| formula | system | method | remark | activation entropy at 298 K and 1 bar (from separated reactants, singlet path) [J/(mol K)] | zero-point contribution to the activation enthalpy (from separated reactants, singlet path) [kJ/mol] |
|---|---|---|---|---|---|
| gas-phase reaction CH3C(O)OH + Si(CH3)(OSiH3)3 → CH4 + Si(OSiH3)3(OC(O)(CH3)) | second reactant: a molecular model of a methyl; surface modeled: a low-k organosilicate | ωB97X-D3(BJ) | - | -210.1 | -2.9 |
| the gas-phase reaction Ru(cyclo[CHCHCHCHN])(EtCp) + SiH(NH2)3 → RuH(cyclo[CHCHCHCHN]) + Si(NH2)3(cyclo[C(CH2CH3)CHCHCHCH]) | second reactant: a molecular model of a hydride on nitride; surface modeled: silicon nitride | ωB97X-D3(BJ) | another of the model's groups binds in the highest saddle, which may lie too low | -212.6 | 6.7 |
| the gas-phase addition VOCl3 + SiH4 → V(SiH3)(OH)Cl3 | - | ωB97X-D3(BJ) | - | -146.9 | 1.5 |